oxygen vacancy near the a-ZrO2/a-Al2O3 interface (at a depth of 5.2 Å in amorphous Al2O3 from interface 1) was studied in TASK (remark: one site in one model; a metastable level in HSE06; a nearby site is lower; a lower state of another sort isn't counted; a lower structure may be missing; the same calculation in HSE06 missed its lab check), where its E(+2/+1) − EV, with EV of amorphous ZrO2 equals 2.35 eV.